First-principles data

* H-terminated Si(100)-(2×1), one H per dimer atom, etch step (*Si)2(*SiH)SiF + HF(g) + HF(g) → (*Si)2SiF2 + *SiH2 + HF(g) (HF breaking the Si-Si dimer bond, with a second HF as the proton's relay), 1.18 nm² cell: transition-state theory on ωB97M-V//r2SCAN+rVV10 (remark: r2SCAN+rVV10 missed its lab check on barriers) log10 k_ads→TS (s⁻¹) at 25 °C, adsorbed state as reactant -13.8, log10 k_ads→TS (s⁻¹) at 250 °C, adsorbed state as reactant -2.9, log10 k_ads→TS (s⁻¹) at 600 °C, adsorbed state as reactant 2.9